Calculated properties

Crystal; Space group; System; Method; Remark; Result
YNaCl4; P2/c; -; r2SCAN+rVV10; -; "calculated density 2.63 g/cm3; ΔE vs. competing phases 9 meV/atom; crystal binding energy relative to isolated atoms 4.30 eV per atom"
RbHTe; R3m; -; DFT-PBEsol; -; calculated density 3.57 g/cm3
CsIF; I4/mmm; -; r2SCAN+rVV10; -; mean atomic volume 33.1 Å^3/atom
BiThSb; P4/nmm; -; anisotropic Eliashberg theory in PBEsol; -; anisotropic Eliashberg Tc 0.0 K
Zn3K2SiAs4; C222; -; derived from G0W0@r2SCAN; -; calculated absolute deviation of the G₀W₀ quasiparticle gap from 0.8 eV 0.42 eV
MoVNaO6; P21/m; -; hybrid DFT (HSE06); -; calculated smallest valence-to-conduction band separation at the same k-point 4.26 eV
ZrCl3; P63/mcm; wavelength: 633, thickness: 10; DFT-PBE; -; "minimum principal-axis plasma energy ħω_p,min 0.18 eV; width of the transparency window above the lowest plasmon 2.42 eV; 633 nm reflectivity 32 %; −Re(ε)/Im(ε) at a wavelength of 633 nm 0.00; CIELAB L* 45; CIE a* 29"
Ti3K5O6F5; P21/m; -; r2SCAN+rVV10; -; calculated band gap 3.09 eV
WTaC; P3m1; -; linear response in PBEsol; -; EPC constant λ 0.33
ZrBr2Cl2; P2/c; -; HSE06+D3; -; mean atomic volume 29.4 Å^3/atom
K3OCl; Pm-3m; -; hybrid DFT (HSE06); -; ΔEf -1.40 eV per atom
InTeI; P21/c; -; hybrid DFT (HSE06); -; calculated band gap 2.30 eV
Ta2BBr2; P-3m1; -; r2SCAN+rVV10; -; "calculated density 9.41 g/cm3; ΔE vs. competing phases 57 meV/atom; crystal binding energy relative to isolated atoms 6.08 eV per atom; total density of states (TDOS) at EF 0.19 per eV per atom"
SnSr4S5; Imm2; -; a calculation of effective masses (r2SCAN on HSE06's structure, without spin-orbit coupling); or more; "maximum directional electron effective mass 50 m_0; highest hole effective mass in any crystal direction 50 m_0"
Hf2HgB2Te; P-3m1; -; r2SCAN+rVV10; -; magnetic moment 0.00 μB per atom
CsCaICl2; I4/mcm; -; r2SCAN+rVV10; -; ΔEf -2.39 eV per atom
La2Ir2I; P-6m2; -; DFT-PBEsol; -; "maximum-to-minimum directional resistivity ratio 4.96; smallest principal value of the phonon-limited resistivity tensor at room temperature 95.80 μΩ-cm; square-wire resistivity ρ (w = 8 nm, T = 300 K) 118.6 μΩ-cm"
Pb2SrF6; Immm; -; hybrid DFT (HSE06); -; "calculated smallest valence-to-conduction band separation at the same k-point 6.25 eV; calculated density 6.62 g/cm3; ΔE vs. competing phases 0 meV/atom"
AgRhC2O6; P63/m; -; r2SCAN+D4; -; "calculated density 5.07 g/cm3; ΔE vs. competing phases -3 meV/atom"
antiperovskite Mg3AsN; -; -; r2SCAN+rVV10; without LO-TO splitting; highest optical phonon frequency at Γ 567 cm⁻¹
Zn2AuPt; P4/mmm; -; r2SCAN, from the Fermi surface; -; mean free-carrier plasma frequency ωpl 7.02 eV
SrBiO2Cl; P4/mmm; -; r2SCAN+rVV10; -; static εr 23.6
CaMn2N2; P-3m1; -; hybrid DFT (HSE06); -; calculated band gap 1.37 eV
Au2PdCa; P4/mmm; -; DFT (r2SCAN); -; magnetic moment 0.00 μB per atom